DFT results

With PBEsol, we obtain for BaSeS (space group No. 9) a frequency of the lowest Γ-point optical mode (negative values denote imaginary frequencies) of 54.69 cm-1.

Calculations on Zn₂CdSSe₂ (space group No. 8) with Stillinger-Weber (force field) yield a frequency of the lowest Γ-point optical mode (negative values denote imaginary frequencies) of 93.34 cm-1.

With PBEsol, we obtain for NiRuHf₂ (space group No. 123) a frequency of the lowest Γ-point optical mode (negative values denote imaginary frequencies) of 83.79 cm-1.

Calculations on Zn₂CdMgO₄ (space group No. 8) with MACE-MPA-0 (machine-learned potential) yield a frequency of the lowest Γ-point optical mode (negative values denote imaginary frequencies) of 66.11 cm-1.

Calculations on Ga₅AlAs₆ (space group No. 8) with PET-OMat-S (machine-learned potential) yield a frequency of the lowest Γ-point optical mode (negative values denote imaginary frequencies) of 58.07 cm-1.

With PET-OMat-S (machine-learned potential), we obtain for Ni₃Co₂Fe (space group No. 12) a frequency of the lowest Γ-point optical mode (negative values denote imaginary frequencies) of 130.9 cm-1.

Calculations on Al₂NiPt (space group No. 4) with MACE-MPA-0 (machine-learned potential) yield a frequency of the lowest Γ-point optical mode (negative values denote imaginary frequencies) of 96.04 cm-1.

Calculations on ordered AlAs₀.₅Sb₀.₅ (space group No. 156) with PBEsol yield a frequency of the lowest Γ-point optical mode (negative values denote imaginary frequencies) of 52.09 cm-1.

With MACE-MPA-0 (machine-learned potential), we obtain for TiHfSr₂O₆ (space group No. 87) a frequency of the lowest Γ-point optical mode (negative values denote imaginary frequencies) of -39.67 cm-1.

Calculations on InAgNi (space group No. 156) with PBEsol yield a frequency of the lowest Γ-point optical mode (negative values denote imaginary frequencies) of 76.05 cm-1.

Calculations on Hf₅C₂N₃ (space group No. 166) with PBE yield a frequency of the lowest Γ-point optical mode (negative values denote imaginary frequencies) of 74.87 cm-1.

With SevenNet-l3i5 (machine-learned potential), we obtain for VTaO4 (space group I-4m2) a frequency of the lowest Γ-point optical mode (negative values denote imaginary frequencies) of 94.62 cm-1.

Calculations on SrLi₄N₂ (space group No. 141) with WC yield a frequency of the lowest Γ-point optical mode (negative values denote imaginary frequencies) of 72.22 cm-1.

Calculations on In2Al3P2As3 (space group R3m) with PET-OMAD-S (machine-learned potential) yield a frequency of the lowest Γ-point optical mode (negative values denote imaginary frequencies) of 38.68 cm-1.

Calculations on ordered Cd₀.₈Hg₀.₂Te (space group No. 44) with PBEsol yield a frequency of the lowest Γ-point optical mode (negative values denote imaginary frequencies) of 21.83 cm-1.

With LDA, we obtain for TiCdCl₆ (space group No. 5) a frequency of the lowest Γ-point optical mode (negative values denote imaginary frequencies) of 26.92 cm-1.

Calculations on LiPbOI (space group C2/m) with PBE yield a frequency of the lowest Γ-point optical mode (negative values denote imaginary frequencies) of 31.47 cm-1, an average high-frequency dielectric constant of 4.627 and a direction-averaged n(0) of 2.151.

With PET-OMAD-S (machine-learned potential), we obtain for Ta₂HfSi₆ (space group No. 21) a frequency of the lowest Γ-point optical mode (negative values denote imaginary frequencies) of 102.3 cm-1.

With PBEsol, we obtain for CrMoC₂ (space group No. 164) a frequency of the lowest Γ-point optical mode (negative values denote imaginary frequencies) of 250.2 cm-1.

Calculations on AlGaCu₂O₄ (space group No. 164) with PBEsol yield a frequency of the lowest Γ-point optical mode (negative values denote imaginary frequencies) of 60.93 cm-1, an average high-frequency dielectric constant of 5.787, a direction-averaged n(0) of 2.406 and a birefringence (ne − no) of -0.319.

With PET-MAD-S 1.6 (machine-learned potential), we obtain for Sc2TaNbN4 (space group P-6m2) a frequency of the lowest Γ-point optical mode (negative values denote imaginary frequencies) of 119.4 cm-1.

Calculations on In₃NAsSb (space group No. 156) with SevenNet-0 (machine-learned potential) yield a frequency of the lowest Γ-point optical mode (negative values denote imaginary frequencies) of 23.99 cm-1.

Calculations on PdPtW (space group No. 44) with EAM (force field) yield a frequency of the lowest Γ-point optical mode (negative values denote imaginary frequencies) of 67.26 cm-1.

With PET-OMAD-S (machine-learned potential), we obtain for Pb₃S₂Se (space group No. 44) (remark: doubtful) a frequency of the lowest Γ-point optical mode (negative values denote imaginary frequencies) of 24.70 cm-1.